gaseous Mo(cod), name: (1,5-cyclooctadiene)molybdenum
functional: G0W0@ωB97X-D3(BJ)//ωB97X-D3(BJ)
remark: not checked against measurements
binding energy of occupied level 19 (counted from the highest, with levels of like energy grouped): 18.7 eV
binding energy of occupied level 20 (counted from the highest, with levels of like energy grouped): 20.6 eV
binding energy of occupied level 21 (counted from the highest, with levels of like energy grouped): 21.1 eV
binding energy of occupied level 22 (counted from the highest, with levels of like energy grouped): 23.1 eV
binding energy of occupied level 23 (counted from the highest, with levels of like energy grouped): 23.7 eV
binding energy of occupied level 24 (counted from the highest, with levels of like energy grouped): 24.9 eV

gaseous Pt(MeCp)HMe2, name: hydridodimethyl(methylcyclopentadienyl)platinum
functional: G0W0@ωB97X-D3(BJ)//ωB97X-D3(BJ)
remark: not checked against measurements
binding energy of occupied level 19 (counted from the highest, with levels of like energy grouped): 21.7 eV
binding energy of occupied level 20 (counted from the highest, with levels of like energy grouped): 21.8 eV
binding energy of occupied level 21 (counted from the highest, with levels of like energy grouped): 22.7 eV
binding energy of occupied level 22 (counted from the highest, with levels of like energy grouped): 24.2 eV
binding energy of occupied level 23 (counted from the highest, with levels of like energy grouped): 27.3 eV

gaseous SiF3(hmds), name: (bis(trimethylsilyl)amino)trifluorosilane
functional: G0W0@ωB97X-D3(BJ)//ωB97X-D3(BJ)
binding energy of occupied level 19 (counted from the highest, with levels of like energy grouped): 17.7 eV
binding energy of occupied level 20 (counted from the highest, with levels of like energy grouped): 17.8 eV
binding energy of occupied level 21 (counted from the highest, with levels of like energy grouped): 19.7 eV

gaseous Rh(MeCp)(C2H4)2, name: bis(ethylene)(methylcyclopentadienyl)rhodium
functional: G0W0@ωB97X-D3(BJ)//ωB97X-D3(BJ)
remark: not checked against measurements
binding energy of occupied level 19 (counted from the highest, with levels of like energy grouped): 15.0 eV
binding energy of occupied level 20 (counted from the highest, with levels of like energy grouped): 15.9 eV
binding energy of occupied level 21 (counted from the highest, with levels of like energy grouped): 16.8 eV
binding energy of occupied level 22 (counted from the highest, with levels of like energy grouped): 17.7 eV
binding energy of occupied level 23 (counted from the highest, with levels of like energy grouped): 18.1 eV
binding energy of occupied level 24 (counted from the highest, with levels of like energy grouped): 18.7 eV

gaseous FeI(CO)4, name: tetracarbonyliodoiron
functional: G0W0@ωB97X-D3(BJ)//ωB97X-D3(BJ)
remark: not checked against measurements
binding energy of occupied level 19 (counted from the highest, with levels of like energy grouped): 17.5 eV
binding energy of occupied level 20 (counted from the highest, with levels of like energy grouped): 19.6 eV
binding energy of occupied level 21 (counted from the highest, with levels of like energy grouped): 19.9 eV
binding energy of occupied level 22 (counted from the highest, with levels of like energy grouped): 20.5 eV
binding energy of occupied level 23 (counted from the highest, with levels of like energy grouped): 35.7 eV